Compound  Symmetry  Functional  Imaginary part of the dielectric constant due to interband transitions at 0.5 eV  Imaginary part of the dielectric constant due to interband transitions at 0.75 eV  Imaginary part of the dielectric constant due to interband transitions at 1 eV  Imaginary part of the dielectric constant due to interband transitions at 1.25 eV  Imaginary part of the dielectric constant due to interband transitions at 1.5 eV  Imaginary part of the dielectric constant due to interband transitions at 2 eV
Pd3Ag  Cmmm  r2SCAN  61  40  30  25  21  16
V₄Mn₅Si  #123  r2SCAN  49  30  27  26  23  20